Q: What does r2SCAN+rVV10 give for Re single atom on pristine 1T-phase SnS2 monolayer, free-standing (remark: this method missed its lab check; may not be converged)?
A: The energy relative to bulk Re (at its deepest site) is 0.66 eV and the energy relative to bulk Re (at the transition state for passing through) is 4.72 eV.

Q: What does rev-vdW-DF2 give for single Re atom on freestanding 1H-TaS2 monolayer with one S vacancy in the top S layer (remark: the same calculation in r2SCAN+rVV10 missed its lab check)?
A: The energy relative to bulk Re (at its deepest site) is 2.44 eV, the energy relative to bulk Re (at the transition state for passing through) is 4.73 eV, the energy relative to an adatom on the pristine sheet (at its deepest site) is 0.59 eV and the energy relative to an adatom on the pristine sheet (at the transition state for passing through) is 2.87 eV.

Task: estimate the r2SCAN+rVV10 result for Re adatom on free-standing graphene with a F-passivated six-atom pore (one ring missing), one F on each of the 6 rim atoms (remark: this method missed its lab check; a lower state that displaces an atom of the sheet isn't counted).
Answer: energy relative to bulk Re (at its deepest site) 7.09 eV and energy relative to an adatom on the pristine sheet (at its deepest site) -0.71 eV

Q: What does r2SCAN+rVV10 give for single Re atom on freestanding 1H-MoS2 monolayer with one S vacancy in the top S layer (remark: this method missed its lab check; a lower state that displaces an atom of the sheet isn't counted)?
A: The energy relative to bulk Re (at its deepest site) is 3.25 eV and the energy relative to an adatom on the pristine sheet (at its deepest site) is -3.02 eV.

Q: What does r2SCAN+rVV10 give for single Re atom on freestanding 1T-PtSe2 monolayer with one Se vacancy in the top Se layer (remark: this method missed its lab check)?
A: The energy relative to bulk Re (at the transition state for passing through) is 4.44 eV.

Task: estimate the r2SCAN+rVV10 result for one Re atom on free-standing pristine monolayer h-BN (remark: this method missed its lab check).
Answer: energy relative to bulk Re (at its deepest site) 7.74 eV and energy relative to bulk Re (at the transition state for passing through) 12.50 eV